Simulation summary

Calculations on the (111) surface of Fe3PtN [Pm-3m] (ending in half a plane of N over Fe3Pt) with DFT (r2SCAN) yield an outward relaxation of surface N atoms relative to the slab center of -0.02 Å.
Calculations on the Ba₅Au₂In(001) surface [I4/mcm, No. 140] (top layer a half layer of In, then 2 Ba) with DFT (r2SCAN) yield an outward relaxation of surface In atoms relative to the slab center of -0.53 Å.